r²SCAN predicts that Hf3Zr7Ga3Sb3 [P-62m] has an imaginary dielectric function ε_2 (interband only) at 3 eV of 11 and an imaginary dielectric function ε_2 (interband only) at 5 eV of 11.